Calculated properties

(110)-oriented marcasite-type nickel diselenide surface, outermost layer Se, subsurface Se and 2 Ni, from the bulk band edges
functional: r2SCAN
valence band maximum below the vacuum level: 5.8 eV